When AlLa2Si2 [Immm] is calculated with r²SCAN, the atomic volume is 23.6 A^3/atom.

When MgCaH2N2 [Pnnm] is calculated with HSE06 (remark: doubtful: the cell and its end members may not have kept one structure), the ΔE_mix vs. Ama2 MgHN and Ama2 CaHN is 97.84 meV/atom.